Compound & Symmetry & Functional & Formation energy per atom [eV atom⁻¹] & measured \\
\hline
Cd2SbAs & P21/c & r2SCAN+rVV10 & -0.10 & - \\
Mg4 O5 V1 & C2/m & r2SCAN+U & -2.86 & - \\
Ca2CrRe2O12 & C2/c & DFT (r2SCAN) & -2.26 & - \\
Cu1 O6 Sr2 Ta1 & I4/m & r2SCAN+U & -2.65 & - \\
Li1 Lu1 O2 & R$\bar{3}$m & hybrid DFT (HSE06) & -2.94 & - \\
Al1 O4 Rb5 & Pca2$_1$ & DFT (r2SCAN) & -1.77 & - \\
Ba1 Os2 Si2 & Fddd & revTPSS & -0.40 & - \\
Cr2 Mg1 O9 P2 & Pnma & r2SCAN+U & -2.57 & - \\
HfTiNb4 & P4/mmm & DFT (r2SCAN) & 0.05 & - \\
Ca3 O11 Pb2 Si3 & P3 & DFT (r2SCAN) & -2.85 & - \\
Hf2TiIr3Zn3 & Cmcm & DFT (r2SCAN) & -0.77 & - \\
Mo1 O12 Sc6 & R$\bar{3}$ & DFT (r2SCAN) & -3.49 & - \\
RhVO$_4$ (rhodium vanadate) & P2$_1$2$_1$2 & r2SCAN+U & -1.73 & - \\
Cu2 Hg1 O4 Rb4 & Pbam & r2SCAN+U & -1.12 & - \\
Bi2 Ni1 O6 Ti1 & R3 & r2SCAN+U & -1.92 & - \\
barite-type calcium sulfate & - & r2SCAN+rVV10 & -2.41 & CaSO4 (anhydrite, Cmcm): formation enthalpy -1434.5 kJ/mol (298 K) \\